DFT results

Compound	Symmetry	Functional	Bulk modulus B_0 [GPa]
Ho₂Th	R3̄m, rhombohedral	r2SCAN+rVV10	49
Ba2PtSn6	P-3m1	r²SCAN	33
Y₂ThIr	Pnma, orthorhombic	r²SCAN	58
In3CrF6	Pmn21	r2SCAN+U	20
Gd₂Pd₂Cd	P4/mbm, tetragonal	r²SCAN	85
CuInW2O8	C2/c	r²SCAN	137
SrSbO3	P21/c	r²SCAN	139
Li₄Mn₃Ti₂O₁₀	P1̄, triclinic	r2SCAN+U	78
ScWN₃	C2/c, monoclinic	r²SCAN	129
YV₃O₉	C222₁, orthorhombic	r²SCAN	51
YRh₂	P6₃/mmc, hexagonal	r2SCAN+rVV10	171
Mn₄Fe₃Al	P4mm, tetragonal	r²SCAN	102